YK2SbTe4 [P2/m, No. 10], neutral Y_Sb defect, supercell size: 32 atoms, reference: pure elements
functional: MACE-MPA-0 (machine-learned potential)
formation energy: -3.56 eV

WMo2Co2 [I4mm], (110) surface, 8.8 Å film
functional: DFT-HSE06
calculated E_gap: 0.00 eV

Pt4TiS4Se6 [P3m1, No. 156], neutral Ti_i defect, 45-site supercell
functional: SCAN+rVV10
DOS within ~0.4 eV of EF: 0.317 states/eV per atom

ordered MgSc2Sn0.5Si1.5 [Amm2, No. 38]
functional: DFT-r2SCAN
average distance d_avg from Si to the 9 nearest atoms: 2.799 Å

Al12Cr, thin (001)-oriented layer, t ≈ 8 Å, outermost Al atoms replaced with Zn
functional: DFT-r2SCAN
total magnetic moment per atom: 0.21 μB per atom

SnSi2Ge3 [P21, No. 4], Bi_Sn defect, 1 in every 4 substituted
functional: DFT-HSE06
remark: doubtful: it includes the strain energy of another functional's geometry
substitution energy: 1.16 eV

RhBa6Sb2 [P31m, No. 157], neutral v_Sb defect, supercell size: 27 atoms, reference: pure elements
functional: SevenNet-0 (machine-learned potential)
formation energy: 2.56 eV

ordered Cd0.5Hg0.5S [Pna21, No. 33], (100) slab, d_slab = 14.3 Å
functional: DFT-r2SCAN
surface formation energy: 0.31 J/m2

GaRhO4 [I41md, No. 109], (100) slab, d_slab = 9.5 Å
functional: DFT-r2SCAN
WF: 7.16 eV

NiNaSO4F [C2/c, No. 15], Ca_Na defect, 1 in every 4 substituted
functional: DFT-r2SCAN
remark: not the ground state
total magnetic moment per cell: 7 μB
largest single-site spin moment (m_max): 1.546 μB

Ba2LaTaO6 [C2/m], Hf substituting for La, 1 in 4
functional: DFT-r2SCAN
cell length a: 10.47 Å
b-axis lattice constant: 6.043 Å
unit cell dimension c: 6.082 Å
average distance from the dopant site to its 6 nearest neighbors: 2.142 Å
relative change in volume per atom: -2.672 %

InAl5P6 [C222], neutral Al vacancy (site 2 of 3), 24-atom cell
functional: WC
calculated electronic gap between occupied and empty levels: 0.000 eV

Ti5Ge [Cmmm], (100) surface, 5.8 Å film
functional: r2SCAN+SOC
WF: 3.89 eV

GaNi3Mn [C2/c, No. 15], (110) slab, d_slab = 7.8 Å
functional: SOGGA
WF: 4.55 eV

Ti3VC2N2 [P4/mmm], W substituting for V, 1 in 4
functional: r2SCAN+SOC
substitution energy: 1.32 eV

ordered Ga0.4Al0.6P [C2, No. 5], (100) slab, d_slab = 8.6 Å
functional: DFT-HSE06
calculated lowest direct band-gap energy E_dir: 1.498 eV

Sc2IrPt3 [R-3m]
functional: PET-OMat-S (machine-learned potential)
C44: 71.27 GPa
highest zone-center phonon frequency of the computed cell: 255.6 1/cm
Poisson's ratio (Voigt–Reuss–Hill average): 0.300
polycrystalline longitudinal sound velocity: 4.658 km s⁻¹
polycrystalline transverse sound velocity: 2.490 km s⁻¹
elastic-constant Debye temperature TD: 319.2 K

Ga6Y2La [P-31m, No. 162], Al_Ga defect, 1 in every 18 substituted
functional: SG4
substitution energy: 0.41 eV

ZrTeHI [R3m], sheet, 1 layer
functional: r2SCAN-L
calculated E_gap: 1.73 eV

Cd3LiRbO4 [Cm, No. 8], (010) slab, d_slab = 7.3 Å
functional: DFT-PBEsol
average distance from each atom to its closest neighbor: 2.101 Å
distance between the top and bottom atomic planes of the slab: 5.733 Å
minimum atomic pair distance r_min: 1.852 Å

MnMoSc2 [P4mm, No. 99], (110) slab, d_slab = 6.4 Å
functional: HISS
remark: doubtful: it includes the strain energy of another functional's geometry
surface formation energy: 1.86 J/m2

Pd9SrBa2 [C2/m, No. 12], neutral Sr_i defect, 36-site supercell
functional: DFT-HSE06
DOS within ~0.4 eV of EF: 0.376 states/eV per atom

GaV8C4 [P-1, No. 2], neutral Ga_V defect (site 1 of 4), supercell size: 26 atoms, reference: pure elements
functional: r2SCAN+SOC
remark: doubtful: it includes the strain energy of another functional's geometry
formation energy: 2.50 eV

ordered Sn1.5Ge0.5SiN4 [R3m, No. 160], neutral Sn_Si defect (4-fold site), supercell size: 28 atoms, reference: pure elements
functional: PBEsol+D3(BJ)
remark: doubtful: it includes the strain energy of another functional's geometry
formation energy: 2.34 eV